With HSE06 (partly with r2SCAN force constants) + T-matrix and Boltzmann transport, we obtain for nitrogen-site sulfur in zinc-blende boron nitride (+1 charge state, excluding phonon scattering by free carriers) (remark: the same calculation in r2SCAN missed its lab check on dopants that give free carriers; the defect's scattering is probably a little low) a threshold defect concentration (lowering the lattice thermal conductivity at 300 K by 10%) of 1.1e+19 cm⁻³ and a threshold defect concentration (lowering the lattice thermal conductivity at 300 K by 50%) of 2.2e+20 cm⁻³.
Calculations on a complex of silicon-site aluminum and a vacancy on the oxygen sublattice in low quartz (silica) (minimum-energy configuration at every charge state) with hybrid DFT (HSE06) (remark: its two charges lie on unlike sites or axes; not checked against measurements) yield a transition level above valence band (+1/-1) of 3.93 eV.
Calculations on BaPt5 in P6/mmm (relaxed using the r2SCAN functional) with DFT (PBEsol) yield a product ρλ of resistivity and mean free path (constant mean free path, along a) of 16.5 ×10⁻¹⁶ Ω m², a product ρλ of resistivity and mean free path (constant mean free path, along c) of 10.6 ×10⁻¹⁶ Ω m² and a product ρλ of resistivity and mean free path (constant mean free path, from the conductivity's mean over directions) of 13.9 ×10⁻¹⁶ Ω m².
With PBEsol ΔSCF on r2SCAN+rVV10 geometries, we obtain for a Cl atom (bonded to Al) of intact adsorbed AlCl3 on clean Si(100)-p(2×2) surface with asymmetric dimers (surface coverage 0.85 nm⁻²) (remark: not checked against measurements) a core-level Cl 2p3/2 binding-energy shift (relative to Cl bonded to Al in gaseous AlCl3) of -1.98 eV.